* BN in P-6m2, #187: r2SCAN+rVV10 lowest optical phonon frequency at Γ (imaginary shown as negative) 53.07 cm⁻¹
* Sn2SrPbO6 in P4/mmm, #123: LDA lowest optical phonon frequency at Γ (imaginary shown as negative) -93.55 cm⁻¹
* dhcp Al, under 3 GPa pressure: PET-OMAD-S (machine-learned potential) lowest optical phonon frequency at Γ (imaginary shown as negative) 97.15 cm⁻¹
* GaSe, sheet, +1.5% biaxial strain in its plane: PET-OMat-S (machine-learned potential) lowest optical phonon frequency at Γ (imaginary shown as negative) 53.31 cm⁻¹
* SnZnSeTe in R3m: PET-OMAD-S (machine-learned potential) lowest optical phonon frequency at Γ (imaginary shown as negative) 64.19 cm⁻¹
* GaPO4 in I-4, #82: MACE-MPA-0 (machine-learned potential) lowest optical phonon frequency at Γ (imaginary shown as negative) 124.2 cm⁻¹
* MoZrSe4 in P-6m2, #187: GFN1-xTB (tight binding) (remark: doubtful: it relaxed to a cell whose proportions differ from the given one's by over 8%) lowest optical phonon frequency at Γ (imaginary shown as negative) 11.02 cm⁻¹
* TaNbO5 in Pm, +2.4% biaxial strain in the (001) plane, other dimensions held: PET-OMAD-S (machine-learned potential) lowest optical phonon frequency at Γ (imaginary shown as negative) -312.5 cm⁻¹
* Sn2SrCaO6 in P4/mmm, #123: LDA lowest optical phonon frequency at Γ (imaginary shown as negative) -136.7 cm⁻¹
* HgSiNP in P3m1, +0.75% uniaxial strain along [11-20]: PET-OMat-S (machine-learned potential) lowest optical phonon frequency at Γ (imaginary shown as negative) 67.99 cm⁻¹
* PtSe2, ultrathin sheet, uniaxial strain of -0.5% in the sheet plane, transverse to the shortest primitive vector: GGA-PBEsol lowest optical phonon frequency at Γ (imaginary shown as negative) 177.7 cm⁻¹
* matlockite-type PbFI: GGA-PBE lowest optical phonon frequency at Γ (imaginary shown as negative) 32.66 cm⁻¹, one-third of the trace of the high-frequency dielectric tensor 5.071, long-wavelength refractive index n∞ averaged over polarisation directions 2.252